First-principles data

3C-SiC, Pt_i center, charge state +2 by HSE06 (partly with r²SCAN force constants) + T-matrix (remark: not checked against measurements; the defect's scattering is probably a little low; a charged defect's resonance can depend on the cell's size; from a small supercell, whose images affect the defect strongly) => f_res,min from the phonon scattering phase shifts, sharp or broad resonance 2.7 THz
ZnInGaO4 [R3m], oxygen vacancies, ordered cell, site: O (nearest neighbors 1 Ga, 3 In), charge state: 0 by PBEsol (partly with r²SCAN force constants) + T-matrix (remark: not checked against measurements; the real, disordered material conducts heat much less well; a lower structure may have been missed; this charge state may not be the stable one) => f_res,min from the phonon scattering phase shifts, sharp or broad resonance 2.0 THz
zinc-blende GeSi [F-43m], interstitial Au, ordered model, charge +1 by PBEsol (partly with r²SCAN force constants) + T-matrix (remark: not checked against measurements; the real, disordered material conducts heat much less well; rough, as an atom is too loosely held to be harmonic) => f_res,min from the phonon scattering phase shifts, sharp or broad resonance 0.66 THz
corundum-type Ga2O3, Mg_i center, charge state +2 by r²SCAN + T-matrix (remark: not checked against measurements; the defect's scattering is probably a little low; a charged defect's resonance can depend on the cell's size) => f_res,min from the phonon scattering phase shifts, sharp or broad resonance 4.0 THz
diamond (C), Au_C center, q = -1, 2 unpaired spins by HSE06 (partly with r²SCAN force constants) + T-matrix (remark: not checked against measurements; leaves out scattering by the defect's spin or reorientation; rough, as its spin state depends on the k-points) => f_res,min from the phonon scattering phase shifts, sharp or broad resonance 3.2 THz
corundum (Al2O3), H_i center, charge state +1 by HSE06 (partly with r²SCAN force constants) + T-matrix (remark: not checked against measurements; the defect's scattering is probably a little low; a charged defect's resonance can depend on the cell's size) => f_res,min from the phonon scattering phase shifts, sharp or broad resonance 10 THz
AlN, Au_Al center, charge state -2 by r²SCAN + T-matrix (remark: not checked against measurements; the defect's scattering is probably a little low; a charged defect's resonance can depend on the cell's size; rough, as an atom is too loosely held to be harmonic) => f_res,min from the phonon scattering phase shifts, sharp or broad resonance 0.90 THz
β-Si3N4, nitrogen vacancies, charge state +1, 6h nitrogen position by r²SCAN + T-matrix (remark: not checked against measurements; the defect's scattering is probably a little low; a charged defect's resonance can depend on the cell's size; this method makes the pure crystal's conductivity far too high; a lower structure may have been missed; this charge state may not be the stable one) => f_res,min from the phonon scattering phase shifts, sharp or broad resonance 4.4 THz
GaN, Cd_Ga center, charge state -1 by HSE06 (partly with r²SCAN force constants) + T-matrix (remark: not checked against measurements; the defect's scattering is probably a little low; a charged defect's resonance can depend on the cell's size) => f_res,min from the phonon scattering phase shifts, sharp or broad resonance 3.4 THz
AlAs, B_As center, charge state -2 by HSE06 (partly with r²SCAN force constants) + T-matrix (remark: not checked against measurements; the defect's scattering is probably a little low; a charged defect's resonance can depend on the cell's size) => f_res,min from the phonon scattering phase shifts, sharp or broad resonance 4.5 THz
Si, Br_Si center, charge state +1 by r²SCAN + T-matrix (remark: not checked against measurements; rough, as its electronic state depends on the k-points) => f_res,min from the phonon scattering phase shifts, sharp or broad resonance 2.0 THz
zinc-blende AlP, Cu_Al center, charge state -2 by PBEsol (partly with r²SCAN force constants) + T-matrix (remark: not checked against measurements; the defect's scattering is probably a little low; a charged defect's resonance can depend on the cell's size) => f_res,min from the phonon scattering phase shifts, sharp or broad resonance 2.8 THz
monoclinic ZrO2 [P21/c], vacancy on Zr's site, charge -4 by PBEsol (partly with r²SCAN force constants) + T-matrix (remark: not checked against measurements; the defect's scattering is probably a little low; a charged defect's resonance can depend on the cell's size; the change in the bonds probably reaches beyond the atoms calculated; the host's anharmonic force constants fit less well than usual; a lower structure may have been missed; this charge state may not be the stable one) => f_res,min from the phonon scattering phase shifts, sharp or broad resonance 2.4 THz
wurtzite BeO [P63mc], P on O's site, charge -1 by r²SCAN + T-matrix (remark: not checked against measurements; the defect's scattering is probably a little low; a charged defect's resonance can depend on the cell's size; the change in the bonds probably reaches beyond the atoms calculated) => f_res,min from the phonon scattering phase shifts, sharp or broad resonance 7.7 THz